Calculated properties

Task: estimate the r²SCAN+rVV10 with HSE06 band edges result for Fe_i in Al2SbAs in P-4m2 (an ordered alloy) (remark: a lower state may be missing; such peaks were too low in GaN).
Answer: PL peak position for radiative hole capture by the 0 charge state 0.95 eV

Task: estimate the r²SCAN with HSE06 band edges result for Pb on Ga's site in Ga3AlP4 in P-43m (an ordered alloy) (remark: such peaks were too low in GaN; this method missed its lab check on levels).
Answer: PL peak position for radiative hole capture by the 0 charge state 1.40 eV

Q: What does r²SCAN with HSE06 band edges give for Mn_Al in Al8SbAs7 in F-43m (an ordered alloy, on the 16e site with 3 As + 1 Sb neighbours at a mean 2.49 Å) (remark: such peaks were too low in GaN; this method missed its lab check on levels)?
A: The PL peak position for radiative hole capture by the -1 charge state is 0.71 eV.

Task: estimate the r²SCAN with HSE06 band edges result for H on P's site in GaAl3P4 in P-43m (an ordered alloy) (remark: such peaks were too low in GaN).
Answer: PL peak position for radiative hole capture by the +1 charge state 0.51 eV